tetragonal TiCo4Al5 [#123] | DFT (PBEsol) | formation enthalpy -0.58 eV/atom
tetragonal Pt3Ni4Cu [#139], at 15 GPa | DFT (PBEsol) | mean atomic volume 11.7 Å^3/atom
hexagonal NaSrSb [#194], -0.5% uniaxial strain along [1-100] | hybrid DFT (HSE06) | theoretical E_gap 0.27 eV
PbMg7S6Se2 [P3m1] | hybrid DFT (HSE06) | average electron effective mass 1.17 mₑ
Ni3Pt4Cu [P4/mmm] | r2SCAN+rVV10 | DOS within ~0.2 eV of EF 0.855 states/eV per atom | electron spin polarization in an energy window around EF -57.60 % | highest spin moment of any atom 1.004 Bohr magnetons
MgCu5S5Se [P3m1] | hybrid DFT (HSE06) (remark: doubtful: it includes the strain energy of another functional's geometry) | formation enthalpy -0.28 eV/atom
Ti6In2C [Fm-3m] | BEEF-vdW (remark: doubtful: it includes the strain energy of another functional's geometry) | formation enthalpy -0.30 eV/atom
tetragonal TaRu, -0.5% biaxial strain in the (100) plane | TM | DOS within ~0.2 eV of EF 0.979 states/eV per atom | average Fermi velocity 4.837 10⁵ m/s | strain energy 1.050 meV/atom | mean biaxial stress (tension positive) -1.987 GPa
tetragonal CoNi2AuIn2 [#115] | DFT (r2SCAN) (remark: not the ground state) | ρ 10.53 g cm⁻³ | average nearest-neighbor distance ⟨dNN⟩ 2.597 Å | lattice parameter a 3.774 Å | c lattice constant 6.675 Å | ⟨dNN⟩ (Ni site, 9-fold coordination) 2.649 Å
Sb2As2Se3Te3 [R3m] | MACE-MPA-0+D3(BJ) (machine-learned potential) | lowest q = 0 optical phonon frequency ν_opt (minus sign if imaginary) 22.91 cm-1
CaCdNb4O12 [C2/m], -0.5% uniaxial strain along [010] | PET-OMAD-S (machine-learned potential) | strain energy 0.181 meV/atom | longitudinal stress in uniaxial tension (+) or compression (−) -0.868 GPa
orthorhombic La3CeCu2O8 [#38] | DFT (r2SCAN) | mean atomic volume 13.9 Å^3/atom
tetragonal Sr2ZrTiO6 [#123] | evGW0@PBEsol | strong-absorption edge at α = 10 × 10⁴ cm⁻¹ 5.328 eV | optical reflectance for 589 nm light 11.81 % | refractive index at 589 nm 2.047 | k at 589 nm 0.000 | refractive index at 193 nm 2.483 | k at 193 nm 1.194
orthorhombic Ag2GeSiTe4 [#42], +2% uniaxial strain along [001] | hybrid DFT (HSE06) | longest center-to-vertex distance in the Te coordination polyhedron 2.932 Å
rhombohedral BaCdS2O8 [#148] | WC | theoretical direct band gap 4.666 eV
orthorhombic CdSnP2 [#38] | DFT (r2SCAN) | DOS within ~0.4 eV of EF 0.125 states/eV per atom | energy per atom referenced to the I-42d atomic arrangement 82.12 meV/atom